Simulation summary

Within r2SCAN+SOC, a (10-10) slab of NbTi2C3 [P-3m1, #164] (13.3 Å thick film) is found to have a theoretical VBM–CBM gap of 0.00 eV.

Within GGA-PBEsol, substitutional antimony on the tellurium site (Sb_Te) in Be3ZnTe4 [P-43m, #215] (1 out of 32) is found to have a substitution energy E_sub of 1.67 eV.

Mo3VTe8 [Imm2, #44] was studied in PBEsol+DMFT, where its largest screened d-shell local moment in the paramagnetic phase equals 0.628 Bohr magnetons and its maximum instantaneous local moment of a d shell equals 2.000 Bohr magnetons.

Pd2Se3 [R-3c] was studied in OFR2, where its density of states within about 0.4 eV of the Fermi energy equals 0.520 states/eV per atom.

Substitutional hafnium on the scandium site (Hf_Sc) in MgLaSc2Pd4 [R-3m, #166] (1 out of 8) was studied in GGA-PBEsol, where its density of states within about 0.4 eV of the Fermi energy equals 0.647 states/eV per atom.

A (110) slab of Nb4Mo3Cr [P4/mmm, #123] (6.7 Å thick film) was studied in GGA-PBEsol, where its surface energy per unit area equals 2.88 J m-2.

Al6N2P3As [Cm, #8] was studied in PET-OMat-S+D3(BJ) (machine-learned potential), where its volume equals 16.6 Å³/atom.

Within r2SCAN+D3(BJ)-ATM, neutral carbon on the nitrogen site (C_N) (site 2 of 4) in Hf3Zr2CN4 [R3m, #160] (30-atom supercell) is found to have a density of states within about 0.4 eV of the Fermi energy of 0.245 states/eV per atom.

Within HSE, a neutral Ca vacancy in Ca3Y3AgS8 [R-3m] (30-atom cell) is found to have a theoretical widest gap in the density of states around EF of 0.771 eV, a theoretical E_gap (HOMO-LUMO) of 0.771 eV, a total magnetic moment per cell of 2 Bohr magnetons and a maximum local spin moment of 0.257 Bohr magnetons.

Within PET-OMAD-S (machine-learned potential), neutral tin on the zinc site (Sn_Zn) in ordered Ba0.5Ca0.5ZnSn [P-3m1, #164] (24-atom supercell, elemental reference states) is found to have a ΔEf of 0.32 eV.

A (100) slab of Fr4RbBr5 [Immm, #71] (7.7 Å thick film) was studied in GGA-PBEsol, where its theoretical VBM–CBM gap equals 3.30 eV.

Within DFT-LDA, a (100) slab of Ti5ZnGa2 [I4/mmm, #139] (6.0 Å thick film) is found to have a work function Φ of 3.69 eV.